ion-pair channel e⁻ + Sn(SiH3)3(g) → Sn(SiH3)2⁺(g, rearranged) + SiH3⁻(g) + e⁻
functional: B2GP-PLYP-D3(BJ)//ωB97X-D3(BJ)
remark: not checked against measurements
minimum energy thermochemically required for the reaction at 0 K: 8.11 eV

gaseous InO, name: indium monoxide
functional: binary-encounter-Bethe (BEB) theory on Hartree-Fock orbitals with an ωB97M-V threshold
remark: not checked against measurements
electron-impact ionisation rate coefficient for Maxwellian electrons at kT = 2 eV: 2.6e-16 m³/s
electron-impact ionisation rate coefficient for Maxwellian electrons at kT = 3 eV: 1.7e-15 m³/s
electron-impact ionisation rate coefficient for Maxwellian electrons at kT = 5 eV: 9.1e-15 m³/s
electron-impact ionisation rate coefficient for Maxwellian electrons at kT = 10 eV: 4.1e-14 m³/s

gaseous NiOI⁻, triplet, anion of: iodooxonickel
functional: ωB97X-D3(BJ)
zero-point vibrational energy (ZPVE): 0.082 eV

the aqueous cleavage of the Si-O bond of Si(OH)F2-OSiH3 (a cluster model of SiO2) by NH2O⁻, 3 further explicit waters, etchant at 1 mol/L, associative path
functional: B3LYP-D4/C-PCM
remark: this method missed its lab check
increase in Gibbs energy at 25 °C across the pair of points setting the barrier in ωB97M-V: 74.5 kJ mol⁻¹

cubic Cu (space group #225), Ta_Cu at the (111) CTB
functional: DFT-r2SCAN
remark: not checked against measurements
segregation energy at the site closest to the fault plane (negative = bound): 0.052 eV
E_seg at the most stable site near the fault, negative for binding: -0.012 eV

amorphous 4:1:1 indium-gallium-zinc oxide, Zn atom (bonded to 4 O; to 5 O without the defect; 2.59 Å from the defect) at an O vacancy (charge +2; the missing O was bonded to 3 In and 1 Zn; nearest metals In at 2.4 Å, In at 2.6 Å, Zn at 2.6 Å, In at 2.7 Å and In at 3.3 Å)
functional: LAK on r2SCAN geometries
remark: such values missed their lab check; a learned potential made the glass
nuclear quadrupole coupling constant C_Q of ⁶⁷Zn: 39.2 MHz

gaseous NbO(NH2), name: amidooxoniobium
functional: ωB97X-D3(BJ)
zero-point vibrational energy (ZPVE): 0.745 eV
lowest harmonic vibrational wavenumber: 208 cm⁻¹
largest harmonic wavenumber: 3648 cm⁻¹

Si0.5Ge0.5(100)-2×1 surface with one chlorine atom bonded to each end of every dimer, reaction BCl3 → BCl2* + Cl* (with further changes of bonds, opening one of the surface's Si-Ge bonds), cell footprint 1.22 nm²
functional: r2SCAN+rVV10
remark: not checked against measurements; one random arrangement of the alloy; other bonds change too
adsorbed-product state energy with respect to the isolated reactants: 0.89 eV

Ni_Al substitutional defect at the (101) symmetric [010]-tilt grain boundary in θ-CuAl2, solute swapped for an Al atom 1.9 Å from the plane of the boundary, one per 0.92 nm² of boundary area
functional: DFT-r2SCAN
remark: not checked against measurements; a lower structure of the clean boundary exists
segregation energy relative to a substitutional site in bulk CuAl2 (negative = favorable segregation): -0.35 eV

bare Ru(0001), reaction MoO2Cl2 → MoOCl2* + O* at a full inhibitor layer of butanethiol (bound by BuSH → C4H9S* + ½ H2; 5.7 per nm²), less one molecule per cell,, 1.57 nm² cell, gas at 10 Pa
functional: transition-state theory on rev-vdW-DF2//r2SCAN+rVV10
remark: not checked against measurements; from a constrained structure, not a true saddle; the adsorbed precursor is ionized, so this holds only at about one per cell; the inhibitors move aside, over an unknown barrier; the top may be a constrained point on the way into the layer; with estimated vibrations
log10[k(400 °C)/s⁻¹] for the adsorbed precursor state reacting: 7.0

decomposition SiH2I2* → SiH2I* + I* over Si-terminated IrSi(011), indexed with b < a < c
functional: harmonic transition-state theory on optB88-vdW//rev-vdW-DF2
remark: the same calculation in rev-vdW-DF2 missed its lab check on barriers; it probably has a faster way to split; the saddle is mainly another motion than the bond's breaking; further bonds break past the saddle
decadic logarithm of the forward rate coefficient in s⁻¹ at 200 °C: 9.9
decadic logarithm of the forward rate coefficient in s⁻¹ at 300 °C: 10.3
decadic logarithm of the forward rate coefficient in s⁻¹ at 400 °C: 10.6
base-10 logarithm of the per-site reverse rate constant in s⁻¹ at 300 °C and unit coverages: -4.5
log10 of the fraction of gas-phase collisions with the surface that lead to reaction at 300 °C: -0.2

symmetric cleavage of gas-phase Ge2H4 to give GeH2 + GeH2, parent molecule: digermene
functional: B2GP-PLYP-D3(BJ)//ωB97X-D3(BJ)
remark: not checked against measurements
0 K bond dissociation energy: 1.93 eV

dissociation of gaseous Ir(C2H4)2 into Ir(C2H4) and C2H4
functional: PBE0-D3(BJ)//ωB97X-D3(BJ)
remark: not checked against measurements
0 K bond dissociation energy: 2.36 eV

amorphous InGaZnO4, reaction In-O + H2O → In-OH + H-O of one molecule with one In-O bond, at one 2.1 Å bond picked for a low product, with the attacked In bonded to 5 O, and the leaving O to 2 In and 2 Zn at angles of 101°, 119° and 128° to the bond
functional: PBE0-D3(BJ) on r2SCAN+rVV10 geometries
remark: the same calculation in r2SCAN+rVV10 missed its lab check on reaction energies; a learned potential made the glass; other bonds change too; the search is unsure in glasses with a metal; the molecule falls apart with no barrier; the attacked bond doesn't fully break
reaction energy relative to the gas-phase molecule and the pristine glass (negative = exothermic): -0.65 eV

amorphous In-Zn oxide (In:Zn = 5:1), In atom (bonded to 5 O; 3.59 Å from the defect) at an O vacancy (charge 0; the missing O was bonded to 1 In and 2 Zn; nearest metals In at 1.7 Å, Zn at 1.7 Å, Zn at 2.6 Å, In at 3.5 Å and In at 3.6 Å)
functional: DFT-r2SCAN
remark: not checked against measurements; a learned potential made the glass; with the core hole its sign may differ
initial-state contribution to the In 1s binding energy shift from the average over In atoms in the defect-free film: 0.19 eV
defect-induced initial-state shift in the In 1s binding energy of the same atom: 0.15 eV

breakup of surface-bound Ir(C2H4) into surface-bound Ir and C2H4 fragments on (111)-oriented iridium predosed with iodine to a surface density of 3.9 atoms/nm², 1.03 nm² of surface per periodic cell
functional: RPBE//rev-vdW-DF2
remark: the clean surface was searched harder than the layer; DFT didn't follow the whole path
transition-state destabilization relative to the clean surface, both energies referenced to the gas (positive = less stable): 0.34 eV